| formula | space group | case | functional | result |
|---|---|---|---|---|
| monoclinic ZnCd2S3 | Cc | (101) slab | r²SCAN+rVV10 | surface energy 0.61 J/m2 |
| orthorhombic SnZrTe4 | Cmc2_1 | - | r²SCAN+rVV10 | lattice thermal conductivity along b at 300 K by the Boltzmann equation in r2SCAN 0.83 W/(m K); free path beyond which half of the heat is carried at 300 K by the Boltzmann equation in r2SCAN 45.6 nm; share of the heat-carrying phonons' scattering that is by four-phonon collisions at 300 K by the Boltzmann equation in r2SCAN 5.3 % |
| orthorhombic Ga5ZnSc2 | Pbam | - | r2SCAN meta-GGA | net moment 0.00 μB/atom |
| chalcopyrite CuAlS2 | I-42d | - | r²SCAN's bands fitted to HSE06's (with spin-orbit coupling) | band gap of the bands used, in HSE06 with spin-orbit coupling 3.14 eV |